Simulation summary

With r2SCAN+rVV10, we obtain for cubic RbBr (110) on orthorhombic ScAlN<sub>2</sub> (110) [wurtzite (10-10)], fit 2 a separation work of 0.764 J m⁻², a shortest nearest-neighbor distance across the interface of 2.74 angstrom and a dipole potential step across the interface of -0.517 eV. Calculations on Fm-3m VH2(110) on R-3c Ba3W2O9(01-12) with r2SCAN+rVV10 (remark: this method failed a lab check: work of separation) yield a separation work of 0.916 J m⁻². With r2SCAN+rVV10, we obtain for Amm2 BaTiO3(100) on F-43m CdTe(100), fit 2 a separation work of 0.603 J m⁻², a shortest nearest-neighbor distance across the interface of 2.30 angstrom and a dipole potential step across the interface of -0.831 eV. Calculations on MAX-phase V<sub>2</sub>GaC (0001) on monoclinic La<sub>2</sub>Si<sub>2</sub>O<sub>7</sub> (001) with r2SCAN+rVV10 (remark: this method failed a lab check: work of separation) yield a separation work of 1.68 J m⁻². With r2SCAN+rVV10, we obtain for hexagonal Mg (0001) on cubic Mo<sub>3</sub>Ga (100) a separation work of 2.43 J m⁻², a shortest nearest-neighbor distance across the interface of 2.63 angstrom and a work function of Mg minus that of Mo<sub>3</sub>Ga of -0.349 eV. With r2SCAN+rVV10, we obtain for P4/nmm LaCuOSe(101) on C2/c Y2SiO5(11-1) a separation work of 1.31 J m⁻², a shortest nearest-neighbor distance across the interface of 2.13 angstrom and a dipole potential step across the interface of -0.218 eV. Calculations on Fm-3m Al(111) on C2/m BiSe2(100) with r2SCAN+rVV10 (remark: this method failed a lab check: work of separation) yield a separation work of 1.05 J m⁻². Calculations on P-3m1 La2O3(0001) on Pmn21 Cu2MgSiS4(110) with r2SCAN+rVV10 yield a separation work of 0.704 J m⁻², a shortest nearest-neighbor distance across the interface of 1.90 angstrom and a dipole potential step across the interface of -1.05 eV. Calculations on C2/m Ga4GeO8(001) on P63/mmc MoTe2(0001) with r2SCAN+rVV10 yield a separation work of 0.376 J m⁻², a shortest nearest-neighbor distance across the interface of 3.02 angstrom and a dipole potential step across the interface of 0.498 eV. With r2SCAN+rVV10, we obtain for Fd-3m Ag2MoO4(111) on Fm-3m CaF2(111), fit 2 a separation work of 0.461 J m⁻², a shortest nearest-neighbor distance across the interface of 2.42 angstrom and a dipole potential step across the interface of 0.441 eV. With r2SCAN+rVV10, we obtain for Pm-3n Nb3Pt(110) on Pnma Ir2Si(010) a separation work of 5.34 J m⁻², a shortest nearest-neighbor distance across the interface of 2.66 angstrom and a work function of Nb<sub>3</sub>Pt minus that of Ir<sub>2</sub>Si of -1.17 eV. Calculations on R-3c GaF3(11-20) on P21/c ZrO2(110) with r2SCAN+rVV10 yield a separation work of 2.00 J m⁻², a shortest nearest-neighbor distance across the interface of 1.85 angstrom and a dipole potential step across the interface of 3.68 eV. Calculations on bilayer HfTeSe with r2SCAN+rVV10 (remark: this method failed a lab check: work of separation) yield an interfacial work of separation of 0.290 J m⁻². With r2SCAN+rVV10, we obtain for Cu (001) bonded to YOF (0001) (remark: this method failed a lab check: a work of adhesion's change between two substrates) an ideal work of separation (W<sub>sep</sub>) of 0.490 J m⁻², a W<sub>adh</sub> (upper limit 2 × metal surface energy) of 0.493 J m⁻² and a contact angle (CA) of 139 °. With r2SCAN+rVV10, we obtain for TiSi<sub>2</sub> (010) [Cmcm] on A15 Nb<sub>3</sub>Te (110), fit 2 a separation work of 5.25 J m⁻², a shortest nearest-neighbor distance across the interface of 2.50 angstrom and a work function of TiSi<sub>2</sub> minus that of Nb<sub>3</sub>Te of 1.67 eV. Calculations on tetragonal Si<sub>3</sub>Ge (210) [diamond structure (310)] on tetragonal CdGeAs<sub>2</sub> (110) with r2SCAN+rVV10 yield a separation work of 1.77 J m⁻², a shortest nearest-neighbor distance across the interface of 2.34 angstrom and a dipole potential step across the interface of 0.240 eV. Calculations on P21/m Pt6Si5(001) on F-43m CdS(110) with r2SCAN+rVV10 (remark: this method failed a lab check: work of separation) yield a separation work of 1.19 J m⁻². With r2SCAN+rVV10, we obtain for R-3c AlF3(01-12) on P63/mmc BaNiO3(11-20), fit 2 a separation work of 1.99 J m⁻², a shortest nearest-neighbor distance across the interface of 1.85 angstrom and a dipole potential step across the interface of 3.25 eV. Calculations on tetragonal MgF<sub>2</sub> (110) on tetragonal CdZnTe<sub>2</sub> (100) [zincblende (110)] with r2SCAN+rVV10 yield a separation work of 0.598 J m⁻², a shortest nearest-neighbor distance across the interface of 2.38 angstrom and a dipole potential step across the interface of 0.372 eV. Calculations on fcc Al (100) on monoclinic ZrO<sub>2</sub> (111) with r2SCAN+rVV10 (remark: this method failed a lab check: work of separation) yield a separation work of 1.05 J m⁻². Calculations on hexagonal Mg (10-10) on ferroelectric orthorhombic ZrO<sub>2</sub> (100) with r2SCAN+rVV10 (remark: this method failed a lab check: work of separation) yield a separation work of 1.17 J m⁻². Calculations on P-6m2 WC(11-20) on Fm-3m Co(111) with r2SCAN+rVV10 yield a separation work of 4.51 J m⁻², a shortest nearest-neighbor distance across the interface of 1.94 angstrom and a work function of WC minus that of Co of -0.462 eV. Calculations on body-centered tetragonal In (101) on hexagonal Ru<sub>7</sub>B<sub>3</sub> (10-10), fit 2 with r2SCAN+rVV10 yield a separation work of 2.98 J m⁻², a shortest nearest-neighbor distance across the interface of 2.43 angstrom and a work function of In minus that of Ru<sub>7</sub>B<sub>3</sub> of -0.825 eV. Calculations on I4/mmm Nd2O2Te(103) on P-4m2 CdZnTe2(112) [zincblende (110)] with r2SCAN+rVV10 yield a separation work of 0.681 J m⁻², a shortest nearest-neighbor distance across the interface of 2.00 angstrom and a dipole potential step across the interface of -1.22 eV. With r2SCAN+rVV10, we obtain for cubic CoGa (110) on fcc Pd (110) a separation work of 3.75 J m⁻², a shortest nearest-neighbor distance across the interface of 2.58 angstrom and a work function of CoGa minus that of Pd of 0.120 eV. Calculations on trigonal Te (10-10) on hexagonal Al<sub>5</sub>C<sub>3</sub>N (0001) with r2SCAN+rVV10 yield a separation work of 0.417 J m⁻², a shortest nearest-neighbor distance across the interface of 2.89 angstrom and a dipole potential step across the interface of 0.169 eV. With r2SCAN+rVV10, we obtain for Fm-3m Ag(100) on Cmce LaOS(201) (remark: this method failed a lab check: work of separation) a separation work of 0.748 J m⁻². Calculations on hexagonal ZrB<sub>2</sub> (10-11) on hexagonal Ni<sub>3</sub>N (0001) with r2SCAN+rVV10 yield a separation work of 4.56 J m⁻², a shortest nearest-neighbor distance across the interface of 2.07 angstrom and a work function of ZrB<sub>2</sub> minus that of Ni<sub>3</sub>N of -1.14 eV. Calculations on Fm-3m Al(111) on R-3m Sr3V2O8(0001) with r2SCAN+rVV10 (remark: this method failed a lab check: work of separation) yield a separation work of 0.655 J m⁻². With r2SCAN+rVV10, we obtain for trigonal Pd<sub>3</sub>P<sub>2</sub>S<sub>8</sub> (0001) on orthorhombic SrZnO<sub>2</sub> (001) a separation work of 0.244 J m⁻², a shortest nearest-neighbor distance across the interface of 3.03 angstrom and a dipole potential step across the interface of -0.428 eV. With r2SCAN+rVV10, we obtain for cubic SrMg (100) on orthorhombic IrSi (011) a separation work of 2.87 J m⁻², a shortest nearest-neighbor distance across the interface of 2.58 angstrom and a work function of SrMg minus that of IrSi of -1.54 eV. With r2SCAN+rVV10, we obtain for cubic GaP (111)A on ε-GaSe (0001), fit 2 a separation work of 0.374 J m⁻², a shortest nearest-neighbor distance across the interface of 3.01 angstrom and a dipole potential step across the interface of 0.445 eV.